formula & space group & system & functional & remark & highest zone-center phonon [cm-1] \\
\hline
tetragonal BiCu2LaO2Se2 & P4mm & - & r²SCAN+D3(BJ) & without LO-TO splitting & 436 \\
delafossite CuScO2 & R-3m & -2.4% uniaxial strain along [1-100], other dimensions held & r²SCAN & without LO-TO splitting & 716 \\
tetragonal Ba2GeO4 & I4/mmm & +2% uniaxial strain along [001] & r²SCAN & without LO-TO splitting & 513 \\
trigonal Zn5CdS4Te2 & P3m1 & - & Stillinger-Weber (force field) & without LO-TO splitting & 442 \\
WSi & P4/nmm & +2% uniaxial strain along [100], other dimensions held & HSE & without LO-TO splitting & 389 \\
tetragonal Pd2PtHf & P4/mmm & - & MACE-MPA-0 (machine-learned potential) & without LO-TO splitting & 199 \\
cubic CuMgP & F-43m & - & MACE-MPA-0+D3(BJ) (machine-learned potential) & without LO-TO splitting & 350 \\
rhombohedral SnGaAlI6 & R3 & - & HSE06+D3(BJ) & without LO-TO splitting & 385 \\
tetragonal CuHfSc2 & P4/mmm & - & MACE-MPA-0 (machine-learned potential) & without LO-TO splitting & 171 \\
orthorhombic AlGaIn2Sb4 & Pmm2 & - & r²SCAN & without LO-TO splitting & 315 \\
orthorhombic Be3CdSeTe3 & Amm2 & - & GGA-PBEsol & without LO-TO splitting & 507 \\
beta-MoGe2 & I4/mmm & - & PET-MAD-S 1.6 (machine-learned potential) & without LO-TO splitting & 252 \\